FeMnNi$_{2}$ (space group Pmmm), (110) slab, 8.0-Å-thick slab / GGA-PBEsol (remark: not the ground state) / surface energy 2.47 J/m2
BaSrCoNiO5 (space group Pmmm) / GGA-PBEsol / calculated band gap 0.00 eV
CdSe$_{2}$Zn (space group P3m1), (11$\bar{2}$0) slab, 4.2-Å-thick slab / GGA-PBEsol (remark: doubtful: it includes the strain energy of another functional's geometry) / surface energy 0.26 J/m2
AsGaInSb (space group P3m1), (11$\bar{2}$0) slab, 6.4-Å-thick slab / MACE-MPA-0 (machine-learned potential) / surface energy 0.30 J/m2
rutile-type silica, (001) slab, 6.7-Å-thick slab / HSE06@PBE / ionization energy 8.33 eV; vs experimental value: SiO2 (amorphous): ionisation energy = 9.4 eV
C$_{2}$TiW (space group R$\bar{3}$m), (11$\bar{2}$0) slab, 7.6-Å-thick slab / GGA-PBEsol / work function 4.20 eV
Al$_{3}$AsInSb$_{3}$ (space group R3m) / GGA-PBE / bulk modulus 49 GPa
CrNaSe$_{2}$ (space group R$\bar{3}$m) / r2SCAN meta-GGA / lattice constant a 3.759 Å / lattice constant c 20.24 Å; vs experimental value: a = 3.729 Å (α-NaFeO2 type, hexagonal axes)
CdPb$_{4}$STe$_{4}$ (space group R3m), (11$\bar{2}$0) slab, 8.8-Å-thick slab / SCAN / electron affinity 3.78 eV
Hf$_{2}$S$_{3}$Se (space group P3m1), neutral V$_{Se}$, 24 atoms/cell / r²SCAN+D3(BJ)-ATM / net spin moment of the cell 0.000 μB / largest spin moment on one atom 0.000 μB
HfTi3O8 (space group C2/m), Ga substituting for Ti (site 2 of 2), 16.7% Ga / GGA-PBEsol / lattice constant a 9.282 Å / lattice constant b 6.028 Å / lattice constant c 4.658 Å / mean distance from the doped site to its 6 nearest neighbours 1.997 Å / change in volume per atom 0.227 %
TiP-type hafnium phosphide / r2SCAN meta-GGA / lattice constant a 3.664 Å / lattice constant c 12.36 Å; vs experimental value: a = 3.65, c = 12.38 Å (TiAs type, 298 K)